Calculated properties

cubic diamond (C), substitutional Sn dopant next to a C self-interstitial (Sn_C–C_i) by HSE06 (remark: Sn_C–C_i(+1) may not be converged) => binding energy (positive if they attract) (Fermi level at the valence band's top) 2.13 eV